We ran HSE06 hybrid DFT on Ba4CaCu2Fe4F28 (C2) and found that its theoretical band gap is 2.01 eV.
We ran r2SCAN meta-GGA on Fe₂HoSi₂ (I4/mmm) and found that its nearest neighbours (Si–Si) is 2.37 Å, its nearest neighbours (Fe–Si) is 2.39 Å and its nearest neighbours (Ho–Si) is 2.96 Å.